Calculated properties

## an extra C atom in amorphous Ta4N, in one cell, at the most stable site, with nearby atoms Ta 2.12, Ta 2.14, Ta 2.31, Ta 2.32, Ta 2.32, Ta 2.52 Å away
r2SCAN meta-GGA results
remark: a learned potential made the glass
vibration frequency of the softest of the three carbon modes in a static host: 339 cm^-1
ν2 of C (fixed host, ν1 ≤ ν2 ≤ ν3): 506 cm^-1
highest of the three normal-mode frequencies of carbon in a rigid host: 703 cm^-1